Q: What does PBEsol+D3(BJ) give for CsRbSr2Sb2 (P4mm) (remark: doubtful: it includes the strain energy of another functional's geometry)?
A: The energy of mixing from RbSrSb and CsSrSb in the P4/nmm structure is 1.822 meV/atom.